Computed values

With DFT-r2SCAN, we obtain for V_O–F complex near the a-SiO2/a-InGaZnO4 interface (in the amorphous InGaZnO4, 3.1 Å away from interface 2) (remark: one site in one model; not checked against measurements) a binding energy of F relative to a free F atom (positive if bound), charge state +1 before and after binding of 5.75 eV and a binding energy Eb referenced to an isolated F atom, positive for a bound state, for the Fermi level at the conduction band minimum of amorphous InGaZnO4 of 5.66 eV.